3R-copper indium oxide (temperature: 300, grain: 50) was studied in HSE, where its lattice thermal conductivity along the most conductive direction at 300 K from the Boltzmann transport equation with HSE06 equals 42.06 W/mK, its mean lattice contribution to the thermal conductivity at 300 K with all elements monoisotopic (Boltzmann equation, HSE06) equals 32.68 W/mK, its four-phonon scattering rate normalized to the total rate for heat-carrying phonons at 300 K (BTE at the HSE06 level) equals 7.0 %, its MFP below which phonons contribute 50% of κ_lat at 300 K (HSE06, BTE) equals 184.1 nm, its κ_L along a at 300 K (HSE06, BTE) equals 26.95 W/mK and its BTE-calculated LTC along the b axis at 300 K using HSE06 equals 26.95 W/mK.
Within HSE06+D3, MoAs2Te2 (space group P3m1) (temperature: 300) (remark: without scattering by electrons) is found to have a lattice thermal conductivity along the most conductive direction at 300 K from the Boltzmann transport equation with HSE06 of 15.81 W/mK, a mean lattice contribution to the thermal conductivity at 300 K with all elements monoisotopic (Boltzmann equation, HSE06) of 11.66 W/mK, a κ_L along a at 300 K (HSE06, BTE) of 15.81 W/mK, a BTE-calculated LTC along the b axis at 300 K using HSE06 of 15.81 W/mK and a HSE06 lattice thermal conductivity κ_lat in the c direction at 300 K from the phonon Boltzmann equation of 2.02 W/mK.
Within HSE, gadolinium digermanate (Gd2Ge2O7) (space group Fd-3m) (temperature: 300) (remark: without scattering by spins) is found to have a lattice thermal conductivity along the most conductive direction at 300 K from the Boltzmann transport equation with HSE06 of 5.97 W/mK, a mean lattice contribution to the thermal conductivity at 300 K with all elements monoisotopic (Boltzmann equation, HSE06) of 6.04 W/mK, a κ_L along a at 300 K (HSE06, BTE) of 5.97 W/mK, a BTE-calculated LTC along the b axis at 300 K using HSE06 of 5.97 W/mK and a HSE06 lattice thermal conductivity κ_lat in the c direction at 300 K from the phonon Boltzmann equation of 5.97 W/mK.
HgGa2SiAs4 (space group I-42m) (temperature: 300, grain: 50) was studied in HSE, where its lattice thermal conductivity along the most conductive direction at 300 K from the Boltzmann transport equation with HSE06 equals 8.75 W/mK, its mean lattice contribution to the thermal conductivity at 300 K with all elements monoisotopic (Boltzmann equation, HSE06) equals 8.43 W/mK, its four-phonon scattering rate normalized to the total rate for heat-carrying phonons at 300 K (BTE at the HSE06 level) equals 14.9 %, its MFP below which phonons contribute 50% of κ_lat at 300 K (HSE06, BTE) equals 130.8 nm, its κ_L along a at 300 K (HSE06, BTE) equals 8.75 W/mK and its BTE-calculated LTC along the b axis at 300 K using HSE06 equals 8.75 W/mK.